Simulation summary

* Ni6SnGeSe8 (space group Imm2): HSE12 DOS near E_F (about ±0.4 eV) 0.513 states/eV per atom
* Sr2PdNi3As4 (space group P-4m2), neutral As interstitial, 30-atom cell: HSE DOS near E_F (about ±0.4 eV) 0.346 states/eV per atom
* HfTi3Mo4C8 (space group P2/m), point defect Hf_Ti[0] (site 2 of 2), 32 atoms per supercell: r2SCAN+SOC DOS near E_F (about ±0.4 eV) 0.314 states/eV per atom
* ZrIrAs (space group P31m), Ge substituting for As (next to 3 Ir and 6 Zr), 1 in 9: HSE (remark: doubtful: the average over energy may be far from the value at the Fermi level itself, and can even change the other way) DOS near E_F (about ±0.4 eV) 0.444 states/eV per atom
* Ti2Ni12AlGa (space group I4/mmm): AM05 DOS near E_F (about ±0.4 eV) 0.817 states/eV per atom
* La2Ag3Cu2 (space group C2/m), In substituting for Ag (11-fold site), 1 in 12: GGA-PBEsol DOS near E_F (about ±0.4 eV) 0.599 states/eV per atom
* Ti2MnIr2CoAl2 (space group P-4m2), Zn substituting for Mn, 1 in 4: GGA-PBEsol DOS near E_F (about ±0.4 eV) 0.439 states/eV per atom, spin polarization near the Fermi level 30.84 %, total magnetization of the cell 1.425 Bohr magnetons, largest atomic spin magnetic moment 0.662 Bohr magnetons
* Mn4Fe2Pt2PdNi (space group I4mm): N12 DOS near E_F (about ±0.4 eV) 1.030 states/eV per atom, spin polarization near the Fermi level -8.80 %, largest atomic spin magnetic moment 3.588 Bohr magnetons